DFT results

Crystal, Space group, System, Method, Result
Ca7MgPt24O48, Cmmm, -, HSE06, calculated band gap 1.14 eV
V8N, C2/m, (20-1) surface, r²SCAN, surface energy 2.79 J/m2
Zr3ScO, "Pm-3m, No. 221", -, "RPA on RPBE's orbitals, for r2SCAN's lowest face", surface energy by the RPA 1.63 J/m²
LuZr26O54, Fm-3m, -, r²SCAN, magnetic moment 0.00 μB/atom